monoclinic Bi3MnO7 (space group Pm, monoclinic) / DFT-HSE06 / largest absolute integrated magnetization in any Mn atomic sphere: 2.67 μB
hexagonal Zr5Pb3Te (space group P6_3/mcm, hexagonal) / DFT-r2SCAN / lead electric field gradient (Vzz): 20.4 ×10²¹ V/m² / ηQ(Pb): 0.40 / tellurium electric field gradient (Vzz): 2.95 ×10²¹ V/m² / ηQ(Te): 0.00